* amorphous ternary oxide containing indium and zinc in a mole ratio of 5 to 1, In atom (bonded to 5 O; 3.24 Å from the defect) at an O vacancy (charge +2; the missing O was bonded to 2 In and 1 Zn; nearest metals In at 1.9 Å, Zn at 2.0 Å, In at 2.2 Å, In at 3.0 Å and In at 3.2 Å): r²SCAN (remark: such values missed their lab check, which had only other elements; a learned potential made the glass; the structure isn't a minimum in HSE06) quadrupole coupling C_Q of ¹¹⁵In 204 MHz, field-gradient asymmetry η 0.78
* ZnInGaO₄ in R3m, Hᵢ center, ordered model, charge +1: r²SCAN (remark: rough, as an atom is too loosely held to be harmonic) on-site force constant of H (softest direction) 1.8 eV/Å², on-site force constant of H (intermediate direction) 1.8 eV/Å², on-site force constant of H (stiffest direction) 48.1 eV/Å²
* substitutional F at the O site in a-InGaZnO with In:Ga:Zn = 3:2:1, at an O site originally bonded to Ga at 1.86 Å, Ga at 1.95 Å, In at 2.15 Å: HSE06 (relaxed in HSE06) (remark: a learned potential made the glass; not checked against measurements; one site in one model; includes a lasting rearrangement of the glass) transition level below conduction band (+1/-1) -0.89 eV
* reaction of adsorbed cyclo[CH(O)CHCHCHCH] with adsorbed O to adsorbed cyclo[CCHCH(O)CHCH] and OH on Ir(211): harmonic transition-state theory on optB88-vdW//rev-vdW-DF2 (remark: the same calculation in rev-vdW-DF2 missed its lab check on barriers; a much lower path may exist) log10 of the forward rate constant in s⁻¹ (200 °C, per site at unit coverages) -8.6, log10 of the forward rate constant in s⁻¹ (300 °C, per site at unit coverages) -4.8, log10 of the forward rate constant in s⁻¹ (400 °C, per site at unit coverages) -2.2, log10 of the backward rate constant in s⁻¹ (300 °C, per site at unit coverages) 1.1
* amorphous Al2O3 with 7.2 OH per nm², bis(cyclopentadienyl)dihydridomolybdenum adsorbed on a full inhibitor layer of aniline (bound by aniline + OH* → C6H6N* + H2O; 4.5 per nm²), less one molecule per cell,, 1.11 nm² cell: optB88-vdW//r²SCAN+rVV10 (remark: not checked against measurements; one patch of a glass that a learned potential made; the slab has a lower form) molecular adsorption energy (negative if bound) -0.83 eV
* (0001) face of AlN with three quarters of its outermost aluminum atoms bound to NH₂ and the remainder to NH₃, surface N atom (bonded to 2 H and Al; accepting 3 H bonds from N, donating 2 H bonds to N; level with the surface's top heavy atom; one of 9 alike): r²SCAN ΔSCF on r²SCAN+rVV10 geometries (remark: its lab check passed, but had no case like this; the slab has an unscreened polarization field; the slab's own field lowers the top's lines by roughly 0.55 eV against the substrate's) core-level N 1s binding-energy shift (relative to the substrate's own line) 0.80 eV, initial-state part of the N 1s shift (relative to the substrate's own line) -0.11 eV
* A-type La₂O₃, Pdᵢ center: HSE distance from the Pd atom to its nearest neighbour, O (charge +4) 2.06 Å, distance from the Pd atom to its nearest neighbour, O (charge +2) 2.04 Å, distance from the Pd atom to its nearest neighbour, O (charge +1) 2.29 Å, distance from the Pd atom to its nearest neighbour, O (charge 0) 2.09 Å
* α-cristobalite SiO₂(101) surface with 4.9 single silanol groups per nm², adsorbed product of the step Hf-O-H* + Ti(OMe)4 → Hf-O-Ti(OMe)3* + MeOH (earlier: HfCl4 binds at O-H and loses Cl as HCl, then H2O replaces the grafted group's Cl with OH, releasing HCl (three times)), coverage 0.61 per nm²: r²SCAN on r²SCAN+rVV10 geometries (remark: the product may have lower forms) shift of the vacuum level by the adsorbate (relative to the adsorbate-free surface) -0.89 eV
* Cu in Fm-3m, freestanding 1.86-nm-thick (111)-oriented thin film, 9 atomic layers, with 9 N atoms/nm² adsorbed in an ordered layer on the top face: RPBE on rescaled r²SCAN geometries density of states at the Fermi level (per atom of the conductor) 0.354 states/(eV atom)
* cation-deficient wurtzite Al₀.₆₇Sc₀.₃₃N with 4.17% of cation sites vacant to compensate Ge on 12.5% of cation sites, stress-free, one quasi-random Al24Sc16Ge6N48 cell: HSE (remark: the same calculation in r2SCAN+rVV10 missed its lab check) optical permittivity perpendicular to c 4.85, optical permittivity along c 5.04
* loss of Cl⁻ from gaseous GeCl(NH₂)⁻ to give Ge(NH₂): ωB97M-V//ωB97X-D3(BJ) (remark: not checked against measurements) dissociation energy at 0 K 1.11 eV
* an adatom of Se on the Se face on free-standing monolayer MoSSe (Janus 2H): HSE (remark: not checked against measurements) binding energy of the free neutral atom to the sheet (positive if bound) 1.03 eV